Simulation summary

A sulfur-for-phosphorus substitution in PdWP2 in P63/mmc (sublattice concentration 1/16) was studied in DFT (PBEsol), where its substitution energy equals 0.06 eV.

Within DFT (PBEsol), CsTl2NbTe4 in I-42m is found to have an atomic volume of 37.6 Å3/atom.

A zirconium-for-aluminum substitution (6-fold site) in δ-Al3Ni2 (sublattice concentration 1/18) was studied in DFT (PBEsol), where its substitution energy equals 1.28 eV.

Within optB88-vdW, the (10-10) surface of Ca2Pd6Sb3 in P-62m (13.2 Å film) (remark: doubtful: it includes the strain energy of another functional's geometry) is found to have a surface formation energy of 0.74 J/m2.

In substituting for Ge (3-fold site) in Ge2SbSe3 in P-1 (1 in 12) was studied in HSE06 hybrid DFT, where its electronic density of states near the Fermi level (within about 0.4 eV) equals 0.184 states/eV per atom.

RuPdGa2 in Fm-3m was studied in MS0, where its electronic density of states near the Fermi level (within about 0.4 eV) equals 0.425 states/eV per atom.

A neutral bismuth-on-tellurium antisite defect (site 1 of 2) in Sc8Bi3AsTe4 in R-3m (32-atom cell, μ_i = μ_i(pure element)) was studied in BEEF-vdW (remark: doubtful: it includes the strain energy of another functional's geometry), where its defect formation enthalpy ΔH_f equals 1.07 eV.

Within DFT-LDA, a free-standing 2D crystal of WMoS3Te in Pm (1 layer thick) (remark: doubtful) is found to have an ionization potential (IP) of 5.23 eV.

Within DFT-LDA, the (100) surface of AgCuAl in I4mm (7.8 Å film) is found to have an electronic density of states near the Fermi level (within about 0.2 eV) of 0.300 states/eV per atom.

Within r2SCAN meta-GGA, a cadmium-for-aluminum substitution in D03 Cu3Al (sublattice concentration 1/8) is found to have a unit-cell edge length a of 5.812 Å, a ⟨d⟩ from the doped site to its 8 NNs of 2.595 Å and a relative change in volume per atom of 1.544 %.

A neutral aluminum self-interstitial in YSc2AlC in P4/mmm (30-atom cell, μ_i = μ_i(pure element)) was studied in HSE06 hybrid DFT (remark: doubtful: it includes the strain energy of another functional's geometry), where its defect formation enthalpy ΔH_f equals 1.51 eV.

Within DFT-LDA, a Zr6CN2(10-10) slab in P-31m (film thickness 4.9 Å) (remark: doubtful: it includes the strain energy of another functional's geometry) is found to have a surface formation energy of 2.17 J/m2.

A neutral Au vacancy (site 2 of 2) in PdAu6Sn in P-6m2 (24-atom cell) was studied in DFT (PBEsol), where its electronic density of states near the Fermi level (within about 0.4 eV) equals 0.347 states/eV per atom.

a LaZn5Ga2(100) slab in Immm (film thickness 10.1 Å) was studied in HSE12s (remark: doubtful: it includes the strain energy of another functional's geometry), where its surface formation energy equals 1.03 J/m2.

A sheet of SnGeSe2 in P21/c (1 layer) was studied in r2SCAN+rVV10, where its cleavage energy E_cl equals 0.49 J/m2.

Within HSE06 hybrid DFT, an aluminum-for-indium substitution in PdNi4In in F-43m (sublattice concentration 1/4) is found to have an electronic density of states near the Fermi level (within about 0.4 eV) of 0.579 states/eV per atom.

Within r2SCAN meta-GGA, Ca2MgIn6 in P-3m1 is found to have an atomic volume of 26.4 Å3/atom.

Within MS-B86bl, a manganese-for-ruthenium substitution (14-fold site) in CaNb2Ru3 in P4/mmm (sublattice concentration 1/12) (remark: doubtful: it includes the strain energy of another functional's geometry) is found to have a substitution energy of 0.40 eV.

Li substituting for Zn in a sheet of ZnMoO4 (1 in 6) was studied in HISS (remark: doubtful), where its E_vac − E_CBM equals 8.71 eV.

A phosphorus-for-selenium substitution (site 1 of 2) in Y8C3NSe4 in R-3m (sublattice concentration 1/8) was studied in r2SCAN meta-GGA, where its substitution energy equals 1.10 eV.

CrSi2 in Fddd was studied in PET-OMat-S (machine-learned potential), where its lowest ω_opt(Γ) (< 0 if imaginary) equals 185.4 cm-1.

Within DFT (PBEsol), a Fe3Pt2(101) slab in I4/mmm (film thickness 7.9 Å) is found to have a surface formation energy of 2.39 J/m2.

A sulfur-for-selenium substitution in NpOSe in P4/nmm (sublattice concentration 1/8) was studied in HSE06 hybrid DFT (remark: doubtful: it includes the strain energy of another functional's geometry), where its substitution energy equals -4.05 eV.

Within DFT (PBEsol), Ca4GaP in P4/mmm is found to have an electronic density of states near the Fermi level (within about 0.4 eV) of 0.508 states/eV per atom, a VRH shear modulus G of 19.59 GPa, an E_VRH of 49.89 GPa, a C11 of 58.37 GPa, a C12 of 37.97 GPa and a C13 of 14.46 GPa.